Simulation summary

compound & symmetry & system & theory & remark & result \\
\hline
bare NiSi(010), in the setting Pnma, whose b is the shortest axis & - & O atom (bonded to C and Si, and to Si of the surface) of intact adsorbed Si(OEt)4, coverage 0.44 per nm² & PBEsol ΔSCF on r2SCAN+rVV10 geometries & not checked against measurements; the thin slab distorts; the surface is metastable, as it has a lower form & core-level O 1s binding-energy shift (relative to O bonded to C and Si in gaseous Si(OEt)4, after adding the adsorbate-free surface's work function) 1.07 eV \\
2×1 reconstruction of the clean Si(001) surface & - & reaction SiH2Cl2(g) → SiHCl2* + H* (dissociative adsorption) at neighbouring atoms of two dimers in one row (bare Si and bare Si), 2.36 nm² surface cell & rev-vdW-DF2//r2SCAN+rVV10 & not checked against measurements & ΔE_ads before reaction (negative if bound) -0.49 eV \\
Ta4N5 & I4/m & Mn on Ta's site & DFT (r2SCAN) & - & partial charge on manganese from Bader analysis 1.30 e; Mn magnetic moment 3.82 μB; relaxation volume 0.2 Å^3; shortest Mn-N interatomic distance 2.02 Å \\
cubic yttrium oxide & - & F-vacancy pair (F_O–v_Y), charge -1, spin 1/2, on the Y site with 6 O at a mean 2.28 Å, about C1 symmetry, nucleus: Y with 6 O at 2.11 to 2.40 Å, 2.4 Å from the atom with the most spin & r2SCAN on HSE06 geometries & this charge is never the stable one & local spin population from Voronoi analysis -0.007 electrons \\
monoclinic zirconia & P2_1/c & Si-Ti pair (Si_Zr–Ti_Zr), charge +1, spin 1/2, about C1 symmetry, nucleus: Zr with 7 O at 2.02 to 2.46 Å, 2.12 Å from the atom with the most spin & DD-PBE0 on HSE06 geometries & a lower, rearranged state exists; the isotropic part is numerically unsure by about 3 MHz; the isotropic part lacks core polarization & isotropic hyperfine parameter a for zirconium-91 11.6 MHz \\
ordered Hf0.5Zr0.5O2 & Pc & Ga-W pair (Ga_Hf–W_Hf), polar orthorhombic phase, Hf and Zr in alternate (001) planes, charge +1, atom: Ga with 6 O at 1.94 to 2.26 Å, part of the defect & PBEsol ΔSCF on r2SCAN geometries & such values missed their lab check, which had only other elements & Ga 2p core-level shift with respect to Ga_Hf in the -1 charge state 0.15 eV \\
amorphous indium-gallium oxide (1:1 In:Ga) & - & O atom (bonded to 2 In and 1 Ga; 3.68 Å from the defect) at an O vacancy with one H 3.0 Å away (charge +1; as H on metal; the missing O was bonded to 2 In and 2 Ga; the metals nearest to the vacant site are In at 2.2 Å, Ga at 2.4 Å, Ga at 2.4 Å, In at 2.8 Å and Ga at 3.4 Å) & DFT (r2SCAN) & not checked against measurements; a learned potential made the glass; without the cell's charged background, about 0.2 eV higher per unit of positive charge; with the core hole its sign may differ & O 1s XPS binding energy shift (initial-state approximation) referenced to the mean of all O sites in the defect-free film -0.29 eV; O 1s BE shift (initial state only, same atom, defective minus pristine) -0.07 eV \\
4H-silicon carbide & - & W substituting for C, 4H polytype, C(h) site, +3 charge state, 1 unpaired electron, off-site W akin to an interstitial adjacent to a vacancy, 1×10^20 cm⁻³ defects, no phonon–carrier scattering, directional average & r2SCAN + T-matrix and Boltzmann transport & this method missed its lab check on dopants that give free carriers; leaves out scattering by the defect's spin or reorientation & κL (300 K, defect mass perturbation only) 134 W/(m·K) \\